| Formula | Symmetry | Case | Method | Remark | Result |
|---|---|---|---|---|---|
| Sn2Si4GeC | Pm | - | DFT-r2SCAN | - | density of states within about 0.4 eV of the Fermi level 0.108 states/eV per atom; energy of mixing from Sn2Ge5C and Sn2Si5C in the Pm structure -8.434 meV/atom |
| Zr3Hf3CN3 | Cm | neutral missing nitrogen atom (site 1 of 3), simulation box of 30 atoms | DFT-r2SCAN | - | density of states within about 0.4 eV of the Fermi level 0.497 states/eV per atom |
| VInMgO4 | Imma | lead at the indium position, 1/4 substitution | DFT-r2SCAN | - | lattice constant a 6.053 Å; lattice constant b 6.293 Å; lattice constant c 8.884 Å; mean distance from the doped site to its 6 nearest neighbours 2.398 Å; change in volume per atom 2.463 % |
| BiHgZn2I3 | Pm | - | DFT-PBEsol | - | volume 36.9 Å³/atom |
| Pt2Rh4Sc2B | I4/mmm | - | SOGGA | - | density of states within about 0.4 eV of the Fermi level 0.637 states/eV per atom |
| V2NiO6 | C2/c | (001) slab, 8.0 Å thick film | r²SCAN+rVV10 | doubtful: it includes the strain energy of another functional's geometry | surface energy 1.05 J/m2 |
| SbP | P-1 | neutral phosphorus-on-antimony antisite defect, P-rich limit, 36-atom supercell | r²SCAN+D3(BJ) | doubtful: the cells may differ in a second way, such as a distortion that only some of them made, so their differences needn't come from the stated change | defect formation energy 0.26 eV |
| BiAuPd2 | Fm-3m | (110) slab, 7.0 Å thick film | DFT-HSE06 | - | work function 4.60 eV |
| Al4PtSi | P4/mmm | neutral missing platinum atom, simulation box of 24 atoms | DFT-HSE06 | - | density of states within about 0.4 eV of the Fermi level 0.304 states/eV per atom |
| Sn2CdMgAs4 | I-4 | zinc at the cadmium position, 1/8 substitution | PET-MAD-S 1.6+D3(BJ) (machine-learned potential) | - | substitution energy -0.18 eV |
| HfYP2 | R-3m | - | DFT-r2SCAN | - | lattice constant a 3.827 Å; lattice constant c 18.97 Å; density 6.820 g/cm³; mean distance to the nearest neighbour 2.683 Å; shortest distance between two atoms 2.648 Å |
| CaYRh2 | P4/mmm | (110) surface, 4.8 Å film | r²SCAN+D3(BJ)-ATM | - | work function 3.19 eV |